Calculations on MoO2Cl2 on the 2×1 reconstructed Si(100) surface terminated by one H per dimer atom (coverage 0.85 per nm², reacted: split into MoOHCl2 (with H from the surface, on Si) and O (on Si), 1 Mo-O bond opened) with HSE06-D3//r2SCAN+rVV10 (remark: not checked against measurements; other products may be lower) yield a reactive adsorption energy E_ads vs. gas-phase adsorbate (more negative = stronger binding) of -1.80 eV. With transition-state theory on RPBE//r2SCAN+rVV10, we obtain for the reaction O-SiMe3* + MoO2Cl2 → O-MoO2Cl* + SiMe3Cl (inhibitor's displacement; following O-H* + SiMe3(NMe2) → O-SiMe3* + HNMe2; the grafted Si is bonded to one O of the surface) on hydroxylated α-cristobalite SiO2(101) with 4.9 single silanols per nm² (1.63 nm² slab cell) (remark: not checked against measurements) a base-10 logarithm of the per-site rate (s⁻¹, per free site) of barrier crossing from the gas at 1 Torr and 100 °C of -41.9, a base-10 logarithm of the per-site rate (s⁻¹, per free site) of barrier crossing from the gas at 1 Torr and 200 °C of -33.3, a base-10 logarithm of the per-site rate (s⁻¹, per free site) of barrier crossing from the gas at 1 Torr and 300 °C of -27.7 and a base-10 logarithm of the per-site rate (s⁻¹, per free site) of barrier crossing from the gas at 1 Torr and 400 °C of -23.7. With PBEsol, we obtain for Ti/C co-substituted B1-AlN (Ti on 4.17% of cation sites, C on 4.17% of anion sites) (unstressed, disorder represented by a single Al46Ti2C2N46 quasirandom cell) (remark: not checked against measurements) a cell length a of 4.064 Å. With a collision-limit estimate on PBE0-D3(BJ), we obtain for the gas-phase reaction Pb(OMe)2 → Pb(OMe) + OMe (remark: not checked against measurements) a log10 k_∞ (s⁻¹), upper bound, 200 °C of -9.8, a log10 k_∞ (s⁻¹), upper bound, 300 °C of -4.9 and a log10 k_∞ (s⁻¹), upper bound, 400 °C of -1.4. With r2SCAN + Boltzmann transport, we obtain for pristine (110) surface of CsCl-type OsAl (primitive 2D unit cell of the surface) (remark: this method missed its lab check on pure metals; the bare face reconstructs in a wider cell) a diffuse scattering fraction 1 - p (0 for specular scattering) of 0.496, a current-direction-averaged slope of film resistivity versus inverse thickness per surface, thick-film limit of 5.43 μΩ cm nm, a resistivity increase due to surface scattering times film thickness, per surface, for thick films carrying current along [001] of 0.57 μΩ cm nm, a resistivity increase due to surface scattering times film thickness, per surface, for thick films carrying current along [1-10] of 10.25 μΩ cm nm, a diffuse fraction (1 − p) for the unrelaxed atomic positions, 0 for mirror-like reflection of 0.476 and a thickness-normalized surface resistivity contribution, Δρ·t per surface, thick film, hypothetical perfectly diffuse surface of 10.95 μΩ cm nm. With PBEsol on rescaled r2SCAN geometries, we obtain for the V_Au–H complex in AuAl2 in Fm-3m (H adjacent to 4 Al) (remark: not checked against measurements) an interstitial H–vacancy binding energy without zero-point correction (positive = attractive) of 0.91 eV and an E_b(H–vacancy) for interstitial H (positive = bound, incl. r²SCAN ZPE) of 1.00 eV. Calculations on a parallel bilayer of GaSe-type AlTe on InSe in AbbA CaaC stacking (anion positions in capital letters, lowest plane first, strained to remove the lattice mismatch) with HSE06-D3(BJ) on r2SCAN+rVV10 geometries (remark: not checked against measurements) yield a potential step (top vacuum minus bottom vacuum) of 97.6 mV. With LC-ωPBE-D3(BJ)/SMD//B3LYP-D4 with no outer waters and a literature proton hydration energy, we obtain for the loss of H⁺ from [Zn(NH2OH)(H2O)5]²⁺ to form [Zn(NH2OH)(OH)(H2O)4]⁺ in aqueous solution (ligand, in any protonation state: hydroxylamine) (remark: the same calculation in ωB97M-V/SMD missed its lab check; the method's mean absolute error on like measurements is 4.1 log units; a structure keeps a stray imaginary mode) a pKa value at 25 °C of 8.0.